PBE+U gives Cs$_3$V$_2$O$_2$F$_7$ in C2/c, #15 an E$_{form}$ of -3.02 eV atom⁻¹.
vdW-DF2 gives NbSi$_2$C$_3$ in P3m1, #156 (remark: doubtful: it includes the strain energy of another functional's geometry) an E$_{form}$ of 0.50 eV atom⁻¹.
PBE gives TiNb$_4$C$_2$N$_3$ in R3m, #160 an E$_{form}$ of -0.98 eV atom⁻¹.
RPBE gives wurtzite indium monophosphide an E$_{form}$ of -0.26 eV atom⁻¹. When InP (F-43m) is measured, the formation enthalpy is -88.7 kJ/mol (298 K).